harmonic transition-state theory on rev-vdW-DF2 gives the reaction Al(CH3)F2* → AlF2* + CH3* on Al-terminated γ-TiAl(110) (remark: this method missed its lab check on barriers; only an estimate, as no saddle converged) a log10 of the forward rate constant in s⁻¹ at 200 °C of 4.6, a log10 of the forward rate constant in s⁻¹ at 300 °C of 6.1, a log10 of the forward rate constant in s⁻¹ at 400 °C of 7.1, a log10 of the reverse rate constant in s⁻¹ at 300 °C, per site at unit coverages of 10.3 and a log10 of the probability of reaction per surface impingement from the gas at 300 °C of 0.0.